First-principles data

compound	symmetry	case	method	remark	result	expt.
tetragonal TaPd$_{12}$In$_3$	#123	(112)-oriented surface	r2SCAN	-	work function 4.47 eV	-
hexagonal La$_5$Si$_3$	#193	-	LDA	-	formation enthalpy -0.52 eV/atom	-
Nb2Se	P4/nmm	-	optB86b-vdW	-	D$_{calc}$ 7.76 g cm⁻³; energy relative to competing phases 9 meV atom⁻¹; DOS at E$_F$ 0.65 per eV per atom	-
CsHf2Cl9	P2/c	-	r²SCAN+rVV10	-	calculated energy band gap 4.31 eV	-
monoclinic Ti$_2$VO$_5$	#15	transition: Néel	HSE06 fit to orders	-	HSE06 Weiss constant from a fit to ordered spin states -26 K	-
rock salt LaSb	-	-	r2SCAN	-	incompressibility 55 GPa	bulk modulus = 71.5 GPa
tetragonal Hf$_2$CoCuSn$_2$	#122	(105)-oriented surface, spin polarization neglected	r2SCAN	-	surface energy σ 2.09 J/m^2	-
triclinic Mg$_7$TiV$_8$O$_{16}$	#2	-	HSE06	-	D$_{calc}$ 4.73 g cm⁻³; energy relative to competing phases 22 meV atom⁻¹	-
chalcopyrite ZnSnP$_2$	-	$\mathrm{Li_{Zn}}$	a hydrogen-like model (on r²SCAN's band mass)	a hydrogen-like estimate	deepest defect level measured from the nearest band edge 0.04 eV; E$_A$ − E$_V$ of the dopant 0.04 eV	-
orthorhombic MgZn$_2$Te$_3$	#44	(312)-oriented surface	r²SCAN+rVV10	-	surface energy σ 0.44 J/m^2	-
monoclinic Sr$_2$MgGa$_3$	#8	-	HSE06	-	magnetization M 0.00 Bohr magnetons per atom	-
α-SrAl$_2$O$_4$	-	-	r2SCAN	-	modulus of rigidity (G) 49 GPa; modulus of elasticity 123 GPa	-